Simulation summary

According to SOGGA, a (10-10)-oriented surface of AlAuCa (P-62m) (12.3 Å thick layer) has a surface energy σ of 1.06 J m-2. At the vdW-DF2 level, Pt2Sn (I4/mmm) shows a N(E) within ~0.4 eV of EF of 0.357 states/eV per atom.